Computed values

formula & space group & case & functional & result \\
\hline
La$_{2}$Y$_{3}$PdPt & P$\bar{1}$ & ε$_{biax}$ = +0.75% in the (001) plane & r2SCAN & unit-cell parameter a 6.700 Å; unit-cell edge length b 7.596 Å; lattice parameter c 8.718 Å; density ρ 6.982 g/cm^3; ⟨d$_{NN}$⟩ 2.932 Å; shortest Y nearest-neighbour distance 2.855 Å \\
FeCo$_{3}$Zn$_{3}$O$_{8}$ & C2/m & - & PBE+U & unit-cell parameter a 10.45 Å; unit-cell edge length b 6.066 Å; lattice parameter c 6.021 Å; conventional unit cell angle β 124.9 ° \\
AgCu$_{5}$Sn$_{2}$ & Pmm2 & - & r2SCAN & unit-cell parameter a 4.331 Å; unit-cell edge length b 5.777 Å; lattice parameter c 4.777 Å; density ρ 9.211 g/cm^3; ⟨d$_{NN}$⟩ 2.648 Å \\
Lu$_{6}$TaO$_{12}$ & R$\bar{3}$ & ε$_{biax}$ = -1% in the (0001) plane & r2SCAN & unit-cell parameter a 9.533 Å; lattice parameter c 9.183 Å; density ρ 9.807 g/cm^3; ⟨d$_{NN}$⟩ 2.088 Å; shortest Lu nearest-neighbour distance 2.143 Å; distance from lutetium to the furthest atom in its first coordination sphere 2.527 Å \\